First-principles data

C [R-3m], substitutional Ge (site 2 of 2), 1/52 substitution by HSE06 hybrid DFT -> calculated gap between filled and empty levels 0.077 eV
Nb2V2S5Te3 [Pm] by rev-vdW-DF2 -> calculated band gap 0.00 eV
Hf3Pt2Se10 [C2/m] by PET-OMat-S+D3(BJ) (machine-learned potential) -> shear modulus (Hill average) 19.02 GPa, Young's modulus (Hill average) 48.37 GPa, Poisson's ratio (Hill average) 0.272
SrAg5Se4 [Immm], neutral Se vacancy (4-fold site), 30-atom cell, μi = μi(pure element) by HSE06 hybrid DFT (remark: doubtful: it includes the strain energy of another functional's geometry) -> defect formation energy 0.64 eV
Mg2Sc2Pd5Pt7 [I-42m] by DFT (PBEsol) -> volume 15.1 Å³/atom
Ta10W [C2/m] by r2SCAN meta-GGA -> shortest distance between two atoms 2.798 Å
YVN2 [P63/mmc], (11-20) surface, 4.6 Å film by DFT (PBEsol) -> work function 2.83 eV
Zr4ZnN3 [P6_3/mmc], Mg replacing Zn, 1/6 substitution by r2SCAN meta-GGA -> lattice constant a 3.258 Å, lattice constant c 24.84 Å, mean distance from the doped site to its 12 nearest neighbours 3.158 Å, change in volume per atom 1.057 %
Mg2GeO4 [R-3] by DFT (PBEsol) (remark: doubtful) -> hole mass (harmonic mean over directions) 3.458 m_e
Hf4Co7Ge6 [Im-3m] by HSE06 hybrid DFT -> density of states within about 0.4 eV of the Fermi level 0.414 states/eV per atom
Ga4Se3S [Cm] by rVV10 -> volume 24.8 Å³/atom
HZn2BO4 [P2_1], neutral B vacancy, simulation box of 32 atoms by DFT (PBEsol) -> net spin moment of the cell 1 μB, largest spin moment on one atom 0.527 μB